First-principles data

3C-SiC (space group F-43m), Y on C's site, charge +3, Y relaxed off the site / PBEsol (partly with r²SCAN force constants) + T-matrix (remark: not checked against measurements; the defect's scattering is probably a little low; a weak resonance can come from the cell's size; from a small supercell, whose images affect the defect strongly) / ν_res for phonon scattering: 2.9 THz